Computed values

| compound | space group | case | theory | remark | lowest eigenvalue of the elastic dipole tensor in charge state +3, with the Fermi level at the VBM (positive for lattice expansion) [eV] | intermediate principal value of the force dipole tensor (elastic dipole, positive for dilation of the crystal) in the +3 charge state, E_F at the valence band top [eV] | maximum principal elastic dipole, charge +3, E_F − E_VBM = 0 (positive for expansion) [eV] |
|---|---|---|---|---|---|---|---|
| HfO2 | Pca21 | N on O's site next to Si on Hf's site, in its lowest form at each charge | DFT-HSE06 | not checked against measurements | -8.6 | -0.4 | 2.4 |